First-principles data

## S1 Se3 Zr6 (space group Amm2)
r2SCAN results
energy relative to the composition-weighted average of Zr$_3$Se$_2$ and Zr$_3$S$_2$ in their I4/mmm forms: 8.538 meV atom⁻¹